Calculated properties

We ran r2SCAN on hexagonal TiSiC2 (P6_3mc) (-1% biaxial strain parallel to (0001)) and found that its harmonic average of the effective mass of holes over crystal directions is 0.587 m0.
When tetragonal Mn2K2CsF7 (I4/mmm) is calculated with PBE+U, the total magnetic moment per atom is 0.00 Bohr magnetons per atom.
We ran PBE+D3(BJ) on hexagonal ReNbS4 (P-6m2) and found that its ΔE_f is -0.82 eV atom⁻¹.
We ran r2SCAN on chalcopyrite silver indium selenide (I-42d) and found that its calculated min. direct gap is 0.373 eV. As measured, it has a band gap of 1.24 eV (chalcopyrite, direct).
When CoPd (P3m1) (+1.5% uniaxial strain along [1-100], other dimensions held) is calculated with EAM (force field), the energy difference ΔE with respect to the unstrained lattice is 2.505 meV atom⁻¹ and the σ (uniaxial, tension positive) is 4.003 GPa.
We ran HSE06 on orthorhombic NiInBr3 (Pnma) and found that its total magnetic moment per atom is 0.40 Bohr magnetons per atom.
When orthorhombic hafnium silicate (Fmmm) (+2.4% biaxial strain parallel to (100)) is calculated with HSE06@PBE, the calculated band gap is 5.57 eV. In the lab, unstrained HfSiO4 (amorphous) shows a band gap of 6.0 eV.
We ran PET-MAD-S 1.6 (machine-learned potential) on hexagonal ScBa6K (P-6m2) (remark: without LO-TO splitting) and found that its highest Γ-point phonon frequency is 105 cm⁻¹.